| Formula | Symmetry | Case | Method | Magnetic moment [μ_B/atom] |
|---|---|---|---|---|
| MoCo$_{2}$Al | #123 | constrained to the TiCo$_{2}$Al lattice | DFT-LDA | 0.47 |